Q: What does LDA give for In2WO6 (I-42m)?
A: The heat of formation is -2.1 eV per atom.

Task: estimate the r²SCAN result for rhombohedral Zr2IrCo3 (R-3m, no. 166).
Answer: heat of formation -0.4 eV per atom

Task: estimate the rSCAN result for orthorhombic RuSi2 (Immm, no. 71) (remark: doubtful: it includes the strain energy of another functional's geometry).
Answer: heat of formation -0.3 eV per atom
When RuSi2 (phase not stated) is measured, the formation enthalpy is -16 kcal/mol, or -0.231 eV/atom (298 K).

Task: estimate the HSE result for ZrTi2PtSi4 (Pm) (remark: doubtful: it includes the strain energy of another functional's geometry).
Answer: heat of formation -0.7 eV per atom

Q: What does SevenNet-l3i5 (machine-learned potential) give for La2STeH2 (P-3m1)?
A: The heat of formation is -1.4 eV per atom.

Task: estimate the PET-MAD-S 1.6 (machine-learned potential) result for tetragonal Pt3PdIn2 (P4/mmm, no. 123).
Answer: heat of formation -0.3 eV per atom

Q: What does HSE give for Na2AlScTe4 (P2/m)?
A: The heat of formation is -1.0 eV per atom.

Q: What does rev-vdW-DF2 give for rhombohedral In2STe2 (R-3m, no. 166)?
A: The heat of formation is -0.3 eV per atom.